First-principles data

gas-phase reaction Hf(CH3O)(MeCp)2(CH3) + cyclo[NHSiH2NHSiH2] → Hf(NHSiH2NHSiH2OCH3)(MeCp)2(CH3), second reactant: a molecular model of a silazane ring of two Si; surface modeled: silicon nitride | ωB97M-V//ωB97X-D3(BJ) | κ_Eckart (highest TS, 100 °C) 1 | κ_Eckart (highest TS, 200 °C) 1 | κ_Eckart (highest TS, 300 °C) 1 | κ_Eckart (highest TS, 400 °C) 1
Mo(CH2CCH2)(ads) → Mo(ads) + CH2CCH2(ads) on Mo(321) | optB88-vdW//rev-vdW-DF2 (remark: this method puts whole depositions too far uphill) | surface reaction energy ΔE, each adsorbate in its own cell 0.09 eV